MgCu2SiS2Se2 [Fmm2] was studied in HSE06, where its theoretical lowest direct bandgap equals 2.399 eV.

an Ag2 Au6 Mn1(100) slab [C2/m] (t_film = 8.6 Å) was studied in r2SCAN+rVV10 (remark: doubtful: it includes the strain energy of another functional's geometry), where its surface energy per unit area equals 1.41 J/m².

Within PBEsol, a Co1 Ni2 Pt1(100) slab [I-4m2] (t_film = 9.0 Å) is found to have a surface energy per unit area of 2.62 J/m².

a Gd1 Os2 Si2(100) slab [I4/mmm] (t_film = 8.3 Å) was studied in r2SCAN, where its mean density of states in a window of roughly ±0.2 eV centred on EF equals 0.708 states/eV per atom, its spin polarisation in the vicinity of the Fermi level equals 3.37 % and its max. atomic spin moment ms equals 6.857 Bohr magnetons.

Ag substituting for Te (next to 3 As) in Ge2As2Te5 [P-3m1] (1 in 20) was studied in PET-OMAD-S (machine-learned potential) (remark: doubtful: it includes the strain energy of another functional's geometry), where its ΔE_sub equals 0.77 eV.

Within HISS+SOC, a (010) film of Rb2AgNbS4 (about 14 Å thick) is found to have an electron affinity χ of 2.83 eV.

Within r2SCAN, the (001) surface of HT-TiPtGe [Pnma] (11.2 Å film) is found to have an average distance from each atom to its closest neighbor of 2.535 Å, a distance between the top and bottom atomic planes of the slab of 9.971 Å and a minimum distance between any two atoms of 2.430 Å.

Ta_Zr in In1 Rh1 Zn1 Zr1 [F-43m] (site fraction 1/8) was studied in MACE-MPA-0 (machine-learned potential), where its ΔE_sub equals 1.32 eV.

Within r2SCAN, an Au1 Fe2 Pd6(001) slab [Fmmm] (t_film = 11.7 Å) is found to have a surface energy per unit area of 1.90 J/m².

Within HLE17, ZnIn2Se4 [P-42m] is found to have a theoretical E_gap of 1.52 eV. Experiment gives ZnIn2Se4 (phase not stated) a band gap of 1.82 eV (one of three discrepant reported values).

Within HSE06+D3(BJ), a freestanding sheet of Br1 Fe1 O3 Sr2 [P4/nmm] (thickness of 2 layers) is found to have a max. atomic spin moment ms of 4.156 Bohr magnetons.

Within r2SCAN, an Ir1 Sn2(311) slab [Fm-3m] (t_film = 9.6 Å) is found to have a mean density of states in a window of roughly ±0.2 eV centred on EF of 0.557 states/eV per atom.